Within SevenNet-l3i5 (machine-learned potential), tetragonal Mg6CoNiAu4 (space group I4/mmm, No. 139) (remark: doubtful: the cell and its end members may not have kept one structure) is found to have an energy of mixing from Mg3NiAu2 and Mg3CoAu2 in the P4/mmm structure of 0.067 meV/atom.